Calculated properties

Al8MoNiTa2 [P3m1] / optB88-vdW (remark: doubtful: it includes the strain energy of another functional's geometry) / enthalpy of formation: -0.23 eV/atom
BaSrCrNbO6 [F-43m] / HSE06 (remark: not the ground state) / enthalpy of formation: -2.95 eV/atom
CaHg2MgS7Zn3 [Cm] / PBEsol / enthalpy of formation: -0.84 eV/atom
BaI2SSr [P1] / LDA (remark: doubtful: it includes the strain energy of another functional's geometry) / enthalpy of formation: -2.10 eV/atom
Ge2BiSb3Te8 [Cm] / rev-vdW-DF2 / enthalpy of formation: -0.12 eV/atom
Ge2TaTi2 [P4/mbm] / r²SCAN / enthalpy of formation: -0.65 eV/atom
GaIn3SSe3 [Pmc2_1] / r2SCAN+D4 / enthalpy of formation: -0.68 eV/atom
TaNb5S8 [Pm] / r²SCAN / enthalpy of formation: -1.29 eV/atom
PtSi2Ti [Pmn2_1] / HSE06 (remark: doubtful: it includes the strain energy of another functional's geometry) / enthalpy of formation: -0.63 eV/atom
Fe2Co5Ge [Pbam] / r²SCAN (remark: doubtful: it relaxed to a cell whose proportions differ from the given one's by over 8%) / enthalpy of formation: -0.08 eV/atom
Ge2HfPTi2Zr3 [Amm2] / PBEsol / enthalpy of formation: -0.98 eV/atom
ordered PbS0.8Te0.2 [Immm] / vdW-DF3-opt1 (remark: doubtful: it includes the strain energy of another functional's geometry) / enthalpy of formation: -0.58 eV/atom
Ba2Ca7 [P-31m] / optB88-vdW / enthalpy of formation: 0.04 eV/atom
Al5Co2Ir2Ni [P2/m] / PBEsol / enthalpy of formation: -0.74 eV/atom
C2GeHf4Si [P-6m2] / HSE06 (remark: doubtful: it includes the strain energy of another functional's geometry) / enthalpy of formation: -0.88 eV/atom
Se2Ti [P6_3/mmc] / PET-OMat-S (machine-learned potential) (remark: doubtful: it includes the strain energy of another functional's geometry) / enthalpy of formation: -1.04 eV/atom